DFT-r2SCAN predicts that an O atom (bonded to 1 In, 2 Ga and 1 Zn; 2.79 Å from the defect) at an O vacancy holding two H (charge +2; as one H on metal and a hydroxyl; the missing O was bonded to 3 Ga; nearest metals Ga at 1.6 Å, Ga at 2.1 Å, Ga at 2.7 Å, Ga at 2.9 Å and In at 3.4 Å) in amorphous InGaZnO4 (cooled at 3 K/ps) (remark: such values missed their lab check; a learned potential made the glass; includes a lasting rearrangement of the glass; the sign means little, as η is near 1) has a NQCC C_Q for ¹⁷O of 3.05 MHz and a quadrupolar asymmetry of 0.90.

r²SCAN+rVV10 predicts that a surface O atom (bonded to H and 2 Al, and to Hf of the adsorbate; donating 2 H bonds to O; level with the adsorbate-free surface's top heavy atom) beside the adsorbed product of the step O-H* + HfBr4 → O-HfBr3* + HBr on hydroxylated (0001) surface of α-Al2O3 with a bridging OH density of 15.3 nm⁻² (coverage = 0.73/nm2) (remark: the product may have lower forms) has a r(O-H) of 0.99 Å, an O-Al bond length (min) of 1.90 Å, a longest O–Al bond of 2.04 Å, an O–Hf bond length to the adsorbate of 2.19 Å and a d_min(H···O) as H-bond donor of 2.06 Å.

ωB97X-D3(BJ) predicts that the reactant complex of the gas-phase reaction HfCpCl3 + cyclo[OSiH2OSiH2] → Hf(OSiH2OSiH2Cl)CpCl2 (singlet; second reactant: a molecular model of a siloxane ring of two Si; surface modeled: silica) has a Si-Cl bond distance (bond that forms during the reaction) of 2.96 Å and a Mayer bond order (MBO) of the Si–Cl bond created during the reaction of 0.18.

DFT-r2SCAN gives Mn(Ga) in gallium nitride (GaN) (N↑ − N↓ equivalent to 3 μB at q = +1 and 4 μB at q = 0) (remark: this method missed its lab check) an ε(0/+1) − Ev of 0.81 eV and an Ec − ε(0/+1) of 1.55 eV.